First-principles data

beta-silicon nitride (P63/m), at p = 10 GPa; SevenNet-l3i5 (machine-learned potential); lowest optical phonon at the zone centre (negative if imaginary) 153.3 cm⁻¹
tetragonal SrZrIn3Sn3 (P4mm); SevenNet-0 (machine-learned potential); lowest optical phonon at the zone centre (negative if imaginary) -35.46 cm⁻¹